adsorbate-free β-Si3N4(0001), C atom (bonded to O and Mo; C-O 1.13 Å, C-Mo 2.14 Å) of intact adsorbed Mo(CO)6, surface coverage 0.67 nm⁻² by r2SCAN+rVV10 (remark: the surface is metastable, as it has a lower form; at best metastable, as a reacted form is lower) → Δz above the uppermost heavy atom of the adsorbate-free surface 3.1 Å
clean Ge(100)-p(2×2) surface with asymmetric dimers, Cl atom (in Cl3Ti; bonded to Ti; Cl-Ti 2.19 Å) of the adsorbed product of the step TiCl4 → TiCl3* + Cl*, surface coverage 0.78 nm⁻² by r2SCAN+rVV10 (remark: the product may have lower forms) → Δz above the uppermost heavy atom of the adsorbate-free surface 1.2 Å
monoclinic HfO2(001) after fluorination, with 7.6 F atoms/nm² in bridge sites, F atom (bonded to C; F-C 1.31 Å; one of 2 alike) of intact adsorbed hexafluoroacetylacetone (enol), surface coverage 0.95 nm⁻² by r2SCAN+rVV10 (remark: one of several forms of this termination; the surface is metastable, as it has a lower form; at best metastable, as a reacted form is lower) → Δz above the uppermost heavy atom of the adsorbate-free surface 1.7 Å
amorphous SiO2 with 4.1 OH per nm², Cl atom (in Cl2Mo; bonded to Mo; Cl-Mo 2.27 Å) of the adsorbed product of the step O-H* + (O)2MoCl3* → (O)3MoCl2* + HCl (earlier: MoCl5 binds at O-H and loses Cl as HCl, then the grafted group loses Cl as HCl to another O-H), coverage 0.69 per nm² by r2SCAN+rVV10 (remark: one small patch, and a learned potential made the glass; the surface is metastable, as it has a lower form; the product may have lower forms) → Δz above the uppermost heavy atom of the adsorbate-free surface 1.8 Å
pristine MgO (100) facet, C atom (bonded to 3 F and C; C-F 1.32 to 1.37 Å, C-C 1.54 Å) of intact adsorbed hexafluoroacetylacetone (enol), surface coverage 0.71 nm⁻² by r2SCAN+rVV10 (remark: at best metastable, as a reacted form is lower; a bond of the surface opens) → Δz above the uppermost heavy atom of the adsorbate-free surface 2.7 Å
pristine AlN (10-10) facet, C atom (bonded to O and Mo, and to N of the surface; C-O 1.33 Å, C-Mo 2.22 Å, C-surface N 1.35 Å) of intact adsorbed Mo(CO)6, surface coverage 1.08 nm⁻² by r2SCAN+rVV10 (remark: a bond of the surface opens) → Δz above the uppermost heavy atom of the adsorbate-free surface 1.3 Å